{"compound": "Nb3VS6Se2", "space_group": "P3m1", "method": "rVV10", "remark": "doubtful: a missing or small moment may come from starting with too little spin, or none", "spin polarization near the Fermi level [%]": -4.33}
{"compound": "Ti5Co4Ag", "space_group": "P4/mmm", "system": "ε_[110] = +0.5%, uniaxial", "method": "DFT-PBEsol", "remark": "doubtful", "spin polarization near the Fermi level [%]": 11.61}
{"compound": "Tm2PdPtBi2", "space_group": "P-4m2", "system": "lattice fixed to that of Tm2PdPtSb2", "method": "DFT-PBEsol", "spin polarization near the Fermi level [%]": -88.69, "maximum local spin moment [Bohr magnetons]": 1.486}
{"compound": "Ag2Cu2O3", "space_group": "I4_1/amd", "system": "pressure: 3 GPa", "method": "DFT-r2SCAN", "spin polarization near the Fermi level [%]": 10.52}
{"compound": "Y2Ni3MnGe4", "space_group": "P-4m2", "method": "v2-sregTM", "remark": "doubtful", "spin polarization near the Fermi level [%]": 7.75}
{"compound": "UFeGa5", "space_group": "I4/mmm", "method": "DFT-PBEsol", "remark": "doubtful: the cells may differ in a second way, such as a distortion that only some of them made, so their differences needn't come from the stated change", "spin polarization near the Fermi level [%]": -2.43}
{"compound": "Cr4ZnGa", "space_group": "P4/nmm", "method": "DFT-r2SCAN", "remark": "not the ground state; doubtful", "spin polarization near the Fermi level [%]": -0.61, "maximum local spin moment [Bohr magnetons]": 2.799, "polycrystalline Poisson's ratio ν (Hill average)": 0.214, "speed of sound (longitudinal, polycrystalline) [km/s]": 6.062, "transverse wave speed cT in a polycrystalline solid [km/s]": 3.658, "θD from the mean sound velocity [K]": 513.8}
{"compound": "Mo4GaTe4Se4", "space_group": "F-43m", "system": "under biaxial strain of +0.75% in the (001) plane", "method": "TM", "remark": "doubtful: the smearing may have much effect on the result", "spin polarization near the Fermi level [%]": -12.62, "maximum local spin moment [Bohr magnetons]": 0.198}
{"compound": "Sr2Ni4Si3", "space_group": "I-4m2", "method": "DFT (LDA)", "spin polarization near the Fermi level [%]": -5.10, "maximum local spin moment [Bohr magnetons]": 0.202}
{"compound": "TaCrPt6", "space_group": "P-6m2", "method": "DFT-PBEsol", "spin polarization near the Fermi level [%]": 49.55, "GH [GPa]": 96.61, "VRH Young's modulus [GPa]": 259.4, "stiffness matrix element C11 [GPa]": 428.8, "stiffness matrix element C12 [GPa]": 196.7, "stiffness matrix element C13 [GPa]": 198.0}
{"compound": "HfZrMoS6", "space_group": "P-31c", "method": "vdW-DF-cx", "spin polarization near the Fermi level [%]": 43.44, "maximum local spin moment [Bohr magnetons]": 1.365}
{"compound": "UNi2Ge2", "space_group": "I4/mmm", "method": "DFT-PBEsol", "remark": "not the ground state", "spin polarization near the Fermi level [%]": 55.07}
{"compound": "Mn2Fe3Ni2", "space_group": "I4mm", "system": "under biaxial strain of -2% in the (110) plane", "method": "DFT-PBEsol", "remark": "doubtful: the cells may be in different spin or electronic states, so their differences needn't come from the stated change", "spin polarization near the Fermi level [%]": 19.87, "maximum local spin moment [Bohr magnetons]": 1.886, "strain energy per atom [meV/atom]": -1.808}
{"compound": "Eu3TiPt4", "space_group": "P4/mmm", "method": "DFT-HSE06", "spin polarization near the Fermi level [%]": -1.49, "maximum local spin moment [Bohr magnetons]": 6.957}
{"compound": "Cs2KTiF6", "space_group": "Fm-3m", "system": "ε_biax = -2.25% in the (111) plane, all other strains zero", "method": "DFT-r2SCAN", "spin polarization near the Fermi level [%]": 100, "maximum local spin moment [Bohr magnetons]": 0.900, "avg. in-plane stress (+ = tension) [GPa]": -2.295}
{"compound": "Eu2Zn7Al", "space_group": "P-4m2", "system": "ε_[110] = +1%, uniaxial", "method": "DFT-PBEsol", "spin polarization near the Fermi level [%]": 55.99, "maximum local spin moment [Bohr magnetons]": 6.731, "strain energy per atom [meV/atom]": 0.409, "uniaxial stress σ (positive in tension) [GPa]": 0.633}